Simulation summary

Q: What does RPBE//rev-vdW-DF2 give for the reaction H2* → 2 H* on Mo(110) precovered with 1.8 CH2CHCHCH2 per nm² (1.12 nm² cell) (remark: not checked against measurements; the layer has a lower arrangement that the search missed)?
A: The reaction energy (each species adsorbed separately) is -1.02 eV.